Computed values

compound, measured, functional, remark, formation enthalpy [eV per atom]
tiemannite (mercury selenide), "formation enthalpy -58.6 kJ/mol, or -0.304 eV/atom (sphalerite)", HSE06, doubtful: it includes the strain energy of another functional's geometry, -0.31